Simulation summary

| compound | space group | measured | method | shear modulus [GPa] | Young's modulus [GPa] |
|---|---|---|---|---|---|
| orthorhombic In3 Rh2 Te1 | Fmm2 | - | r²SCAN | 40 | 106 |
| orthorhombic Ac1 C2 Ni1 | Amm2 | - | GGA-PBEsol | 78 | 197 |
| trigonal Bi2 Er1 Sc1 | P-3m1 | - | r2SCAN+rVV10 | 39 | 97 |
| tetragonal As1 P2 Rh5 | I4/mmm | - | r²SCAN | 57 | 153 |
| VTcSi4 | Cmmm | - | r²SCAN | 184 | 428 |
| NiIn6Hf(BO3)8 | R-3 | - | r²SCAN | 79 | 205 |
| tetragonal Al4 Co1 Fe3 | P4/mmm | - | r²SCAN | 99 | 242 |
| tetragonal Be3 Pd2 Rh3 | P4/mmm | - | LDA | 109 | 284 |
| LaAl2 | I41/amd | - | r²SCAN | 38 | 94 |
| orthorhombic Bi2 Mg6 O9 | Aem2 | - | r2SCAN+U | 63 | 156 |
| monoclinic Hf1 Ni2 Zr2 | C2/m | - | r²SCAN | 36 | 98 |
| monoclinic Ba1 C4 Ge1 Sc4 Zr2 | P21/m | - | r²SCAN | 35 | 87 |
| Hg4CdS5 | P3m1 | - | r2SCAN+rVV10 | 14 | 38 |
| orthorhombic N1 Na1 S1 Si1 | Pca21 | - | r²SCAN | 47 | 116 |
| cubic N3 O1 Zr4 | Pm-3m | - | r²SCAN | 137 | 348 |
| tetragonal Au4 Ba1 Mg2 | I4/mmm | - | r²SCAN | 26 | 70 |
| cubic Al12 As1 I1 O24 Sr8 | P-43m | - | r²SCAN | 37 | 96 |
| trigonal Ni2 Rh1 Sb3 Y3 | P3m1 | - | r²SCAN | 52 | 134 |
| chalcopyrite CdSnAs2 | - | Young's modulus = 75 GPa | r2SCAN+rVV10 | 25 | 66 |
| monoclinic K1 Nb1 Se2 | P21/m | - | r2SCAN+rVV10 | 34 | 86 |
| cubic N8 Re1 Sc6 | Fm-3m | - | r²SCAN | 145 | 350 |
| tetragonal Sb1 Sc1 Sr1 | I4/mmm | - | r²SCAN | 29 | 73 |
| tetragonal Zn11 Zr1 | I41/amd | - | r²SCAN | 44 | 115 |
| monoclinic La2 O6 Ti1 V1 | P21/c | - | r²SCAN | 85 | 219 |
| monoclinic Lu2 Mg1 O6 Pt1 | P21/c | - | r²SCAN | 79 | 207 |
| orthorhombic La2 Rh1 | Pnma | - | r²SCAN | 13 | 35 |
| triclinic O16 Sn1 Zr7 | P1 | - | r²SCAN | 82 | 215 |
| orthorhombic O11 P2 W2 | Pnma | - | r2SCAN+U | 36 | 92 |
| Pt3PbSb2 | Cmcm | - | r²SCAN | 34 | 94 |
| tetragonal Nb5 Si3 | I4/mcm | Young's modulus = 330 GPa | r²SCAN | 135 | 332 |
| HfWC2 | I41/amd | - | r²SCAN | 199 | 492 |
| tetragonal Al3 Mg2 Ru4 | I4/mmm | - | r²SCAN | 79 | 195 |